HSE06 hybrid DFT run on Y2WN4 [Pnma] finished: theoretical energy gap = 3.19 eV
HSE06 hybrid DFT run on BaCuNaSe2 [Fddd, #70] finished: theoretical energy gap = 2.01 eV